crystal & space group & case & method & remark & result \\
\hline
monophosphate tungsten bronze W$_4$O$_{10}$(PO$_4$) & - & (010)-oriented surface, terminated by WO$_5$ (out of W$_3$O$_9$) over W$_2$O$_{10}$P$_2$ & r2SCAN & - & work function φ 7.33 eV \\
Pb$_3$(PO$_4$)$_2$ & C2/c & (11-1)-oriented surface, terminated by O over PbO$_3$, from the bulk band edges & r2SCAN & - & valence band maximum below the vacuum level 6.97 eV \\
MgVO3 & Cmcm & (010) surface, ending in O over MgV, from the bulk band edges & r²SCAN+U & - & electron affinity 3.71 eV \\
Ba$_2$PtZrO$_6$ & Fm-3m & $\mathrm{La_{Ba}}$ center & r²SCAN with HSE06 band edges & further charges may be stable & emission linewidth at room temperature for hole capture by the 0 charge state 0.67 eV \\
HgCdTe$_2$ & Pmn2$_1$ & $\mathrm{Cd_{i}}$ center & r²SCAN+rVV10 with HSE06 band edges & further charges may be stable & number of unpaired spins in charge state +2 0.00; number of unpaired spins in charge state +1 1 \\
KTbS$_2$ & R-3m & $\mathrm{Tb_{K}}$ center & HSE06 & further charges may be stable; 4f levels left out & (2+/+) thermodynamic transition level above the valence band edge 2.95 eV; (2+/+) thermodynamic transition level below the conduction band edge 0.25 eV; (+/0) thermodynamic transition level above the valence band edge 3.13 eV; donor ionization energy (+/0) 0.06 eV \\
ZnAs$_2$ & P4$_3$2$_1$2 & $\mathrm{S_{As}}$ center, 8b site (0.0, 0.98, 0.87) & r²SCAN with HSE06 band edges & - & (+/0) thermodynamic transition level above the valence band edge 1.08 eV; donor ionization energy (+/0) 0.65 eV; acceptor ionization energy (0/-) 1.36 eV; (0/-) thermodynamic transition level below the conduction band edge 0.37 eV \\
Cu$_2$HgIn$_2$S$_5$ & Cm & (100)-oriented surface, terminated by a half-occupied layer of HgS over CuS & r2SCAN & - & work function φ 5.75 eV \\
KTP-type RbTiO(PO$_4$) & - & $\mathrm{F_{O}}$ center, 4a site, fractional coordinates 0.22, 0.55, 0.68, growth limit where the defect forms most readily & r²SCAN with HSE06 band edges & - & E$_f$(q = +1, E$_F$ = E$_{VBM}$) -3.85 eV; E$_f$(q = 0, E$_F$ = E$_{VBM}$) 0.11 eV; E$_f$(q = -1, E$_F$ = E$_{VBM}$) 5.60 eV \\
BiCu$_2$O$_4$ & I4$_1$/a & (110)-oriented surface, terminated by O over Bi, from the bulk band edges & r2SCAN & - & valence band maximum below the vacuum level 5.53 eV \\
hexagonal CrSi$_2$ & - & (10-10)-oriented surface, terminated by Cr over 2 Si and, on the other side, terminated by 2 Si over Si & r2SCAN & - & mean surface excess energy per unit area 2.56 J m⁻²; mean tensile surface stress averaged over in-plane directions 3.2 N/m \\
MoTe$_{0.515}$Se$_{1.485}$ & R3m & random mixed crystal & r²SCAN+rVV10 & - & cell volume per atom 22.2 Å^3/atom \\
In$_2$GeSe & I-42d & (110)-oriented surface, terminated by In over GeSe & r²SCAN+rVV10 & - & surface energy γ 0.60 J m⁻² \\
monoclinic HfO$_2$ & - & $\mathrm{Si_{Hf}}$–$\mathrm{Lu_{Hf}}$ center & HSE06 & the host may rearrange around Lu_Hf–Si_Hf(+1) & (+/0) thermodynamic transition level above the valence band edge 0.45 eV; donor ionization energy (+/0) 5.24 eV \\
BaTe$_4$O$_9$ & C2/c & $\mathrm{Ba_{i}}$ center & r²SCAN with HSE06 band edges & further charges may be stable & number of unpaired spins in charge state +2 0.00; number of unpaired spins in charge state +1 1; number of unpaired spins in charge state 0 0.00 \\
Mg$_3$ZnS$_4$ & P-43m & $\mathrm{Li_{Zn}}$ center & r²SCAN with HSE06 band edges & - & emission FWHM at room temperature for electron capture in charge state 0 0.52 eV \\
LaSeF & P6$_3$/mmc & $\mathrm{Se_{F}}$ center & HSE06 & - & (3+/2+) thermodynamic transition level above the valence band edge 0.53 eV; (3+/2+) thermodynamic transition level below the conduction band edge 2.10 eV; (2+/+) thermodynamic transition level above the valence band edge 0.54 eV; (2+/+) thermodynamic transition level below the conduction band edge 2.09 eV; (+/-) thermodynamic transition level above the valence band edge 1.59 eV; (+/-) thermodynamic transition level below the conduction band edge 1.04 eV \\
Ba$_3$Zr$_2$Se$_7$ & I4/mmm & (001)-oriented surface, terminated by Se over Ba & r²SCAN+rVV10 & - & offset of the empty surface band minimum below the bulk CBM 0.17 eV; average surface stress (f$_{xx}$ + f$_{yy}$)/2 (positive in tension) 0.5 N/m \\
CrSiTe4 & C2/m & - & r²SCAN+rVV10 & - & layer thickness between outermost atomic planes 3.26 Å; interlayer distance in the bulk crystal 6.20 Å; nearest atom-pair distance across the interlayer gap 3.67 Å \\
Y$_3$Au$_3$Sb$_4$ & I-43d & $\mathrm{C_{Sb}}$ center, under the most favorable growth conditions for the defect & r²SCAN with HSE06 band edges & further charges may be stable & E$_{form}$ (E$_F$ at midgap) 4.13 eV \\
LaAuAl$_3$ & I4mm & (001)-oriented surface, terminated by a half-occupied layer of La over Al and, on the other side, terminated by a half-occupied layer of La over Au & r2SCAN & - & mean surface excess energy per unit area 1.63 J m⁻²; mean tensile surface stress averaged over in-plane directions 0.7 N/m \\
Sc2TeSe2 & Immm & Sc and Te on each other's sites, charge: 0 & r²SCAN+rVV10 & ends as another defect, in which an exchanged atom lies far from the site that it was given & formation energy of a pair of neighbouring anti-site defects 2.12 eV \\
Fe2P-type Pd$_2$Si & - & isolated Pt solute atom & r2SCAN & it replaces Pd; with a chemical potential of -1.02 eV for the replaced atom & impurity solution energy relative to its pure element -1.21 eV \\
K$_2$Sn(NH$_2$)$_6$ & R-3 & $\mathrm{H_{i}}$ center, in equilibrium with the host's decomposition products & r²SCAN with HSE06 band edges & - & E$_f$(q = -1, E$_F$ = E$_{VBM}$) 4.62 eV \\